According to rev-vdW-DF2, the reaction SiHN(CH3)2* → SiN(CH3)2* + H* on Si/Ti-terminated C54-TiSi2(131) (axes a < b < c) (remark: not checked against measurements) has a reaction energy for separately adsorbed reactants and products of -0.03 eV.

According to r²SCAN, the As(Al) defect in α-AlF3 (space group R-3c, No. 167) has an arsenic Bader net charge at a total defect charge of +2 of 3.35 e, an arsenic Bader net charge at a total defect charge of 0 of 2.16 e, an arsenic Bader net charge at a total defect charge of -1 of 1.51 e, an arsenic Bader net charge at a total defect charge of -2 of 0.80 e and an arsenic Bader net charge at a total defect charge of -3 of 0.11 e.

At the rev-vdW-DF2 level, CH3CHCHC(CH3)O adsorbed on Al/Ir-terminated IrAl(110) shows a smallest bond length between C of the adsorbate and Ir of the surface of 2.19 angstrom, a smallest bond length between O of the adsorbate and Al of the surface of 1.82 angstrom, a longest C–C bond in the adsorbed species of 1.52 angstrom and a d(C–O) in the adsorbate of 1.36 angstrom.

According to HSE, interstitial molecular O2 in amorphous InGaZnO4 (cavity-adjacent position occupied in the 0 charge state by spin-triplet O2, both O atoms uncoordinated by metal, ε_F at the CBM, chemical potential taken from O2 gas) (remark: a learned potential made the glass; not checked against measurements, and a related check on crystals missed; without dispersion; one site in one model) has a defect formation energy E^f[X^q] for q = 0 of 1.14 eV, a defect formation energy E^f[X^q] for q = -1 of 0.08 eV and a defect formation energy E^f[X^q] for q = -2 of -0.06 eV.

At the B2GP-PLYP-D3(BJ)//ωB97X-D3(BJ) level, the gas-phase dissociative electron attachment e⁻ + Te(tBu)2 → Te(tBu)⁻ + tBu (remark: not checked against measurements) shows a reaction threshold energy from thermochemistry at 0 K of 0.18 eV.

At the r²SCAN-D4//ωB97X-D3(BJ) level, gaseous AsClBr2 (name: dibromochloroarsine) (remark: not checked against measurements) shows an adiabatic IE of 9.77 eV, an electron affinity at the fixed neutral geometry of 0.62 eV, an adiabatic EA of 2.07 eV and a VDE of the anion of 3.69 eV.

At the r²SCAN-D4//ωB97X-D3(BJ) level, the gas-phase ion-pair formation e⁻ + AlMe2(NCO) → AlMe2⁺ + NCO⁻ + e⁻ (remark: not checked against measurements) shows a reaction threshold energy from thermochemistry at 0 K of 8.19 eV.

At the GGA-PBEsol level, zinc cluster (n = 2) on a bare AlN(10-10) substrate (adsorption only, no surface reaction) (remark: the same calculation in r2SCAN+rVV10 missed its lab check; the heaped form may be barely stable, or a saddle) shows an energy of the heaped or upright form less the flat-lying form of 0.51 eV.